When gaseous Nb(SiMe3)Cl4 (name: tetrachloro(trimethylsilyl)niobium) is calculated with binary-encounter-Bethe (BEB) theory on G0W0 levels//ωB97X-D3(BJ) (remark: not checked against measurements), the ionization rate constant K_iz for Maxwellian electrons at T_e = 2 eV is 7.4e-16 m³/s, the ionization rate constant K_iz for Maxwellian electrons at T_e = 3 eV is 6.5e-15 m³/s, the ionization rate constant K_iz for Maxwellian electrons at T_e = 5 eV is 4.4e-14 m³/s and the ionization rate constant K_iz for Maxwellian electrons at T_e = 10 eV is 2.3e-13 m³/s.
When the Al-N pair (Al_Zr–N_O) in hafnium zirconate (space group Pc) (polar orthorhombic phase, Hf and Zr in alternate (001) planes, charge +3, spin 1/2, on the O site with 1 Hf and 2 Zr at a mean 2.11 Å, about C1 symmetry, nucleus: O with 1 N at 1.32 Å, 1 Zr at 2.17 Å and 1 Hf at 2.51 Å, 1.32 Å from the atom with the most spin) is calculated with DD-PBE0 on HSE06 geometries, the isotropic hyperfine parameter a for ¹⁷O is -20.7 MHz, the axial component of the ¹⁷O hyperfine tensor, (A∥ − A_iso)/2 is -40.6 MHz, the quadrupolar coupling constant χ of oxygen-17 is -11.5 MHz and the Voronoi spin population of the atom is 0.225 electrons.
When Cu(100) with adsorbed N2O and no other surface species or termination layer (coverage 0.99 × 10¹⁴ cm⁻², molecular state) is calculated with rev-vdW-DF2 (remark: at best metastable, as a reacted form is lower in r2SCAN+rVV10), the shortest bond from adsorbate N to surface Cu is 1.91 Å.
When PtSi (space group Pnma) (MnP-type structure, axes b < a < c, in shear on (010) along [001], other stresses relaxed) is calculated with RPBE (remark: in r2SCAN the structure is unstable, or nearly so, even before it's strained), the Cauchy shear stress at 1.4% shear strain is 1.17 GPa, the Cauchy shear stress at 3.5% shear strain is 2.89 GPa, the Cauchy shear stress at 7% shear strain is 5.44 GPa, the Cauchy shear stress at 10.5% shear strain is 7.41 GPa, the Cauchy shear stress at 14% shear strain is 8.33 GPa and the Cauchy shear stress at 15.8% shear strain is 8.39 GPa.
We ran TASK on r²SCAN geometries on Pmc21 MgZnO2 doped with 1.3×10^21 cm^-3 Al on Mg sites (6.25% substitution) (chemically ordered alloy, periodic neutral impurities, r2SCAN lattice of the undoped host, spin-orbit coupling neglected) (remark: not checked against measurements) and found that its E_F − E_C (rigid-band approximation, undoped host at the same electron concentration) is 1.021 eV and its g(E_F) of the undoped host in the rigid-band model at equal electron concentration is 2.3e+21 per eV per cm³.
When an ordered monolayer of the sulfonic acid C4H10O3S (R-SO3H → RSO3* + ½ H2, R = butyl) on Ta(110) (clean surface) (grafting density 3.72 molecules/nm², 2 per simulation cell) is calculated with optB88-vdW on rev-vdW-DF2 geometries (remark: this kind of calculation missed its lab check; such changes were mostly too negative; noisy by about 0.05 eV), the work function shift ΔΦ on coating is -3.09 eV.
When the Hf-Cu pair (Hf_Si–Cu_i) in alpha-quartz silicon dioxide (space group P3_221) (charge +2, spin 1/2, about C1 symmetry, nucleus: O with 2 Si at 1.68 Å and 1 Cu at 1.92 Å, 1.92 Å from the atom with the most spin) is calculated with DD-PBE0 on HSE06 geometries, the isotropic hyperfine parameter a for ¹⁷O is -29.8 MHz, the axial component of the ¹⁷O hyperfine tensor, (A∥ − A_iso)/2 is -7.27 MHz, the quadrupolar coupling constant χ of oxygen-17 is 5.17 MHz and the Voronoi spin population of the atom is 0.034 electrons.
When the ionizing electron–Cr(C2H4)(CO)5 collision producing Cr(CO)5 + C2H4⁺ + 2e in the gas phase is calculated with PBE0-D3(BJ)//ωB97X-D3(BJ) (remark: not checked against measurements), the E_th (thermochemical, 0 K) is 11.38 eV.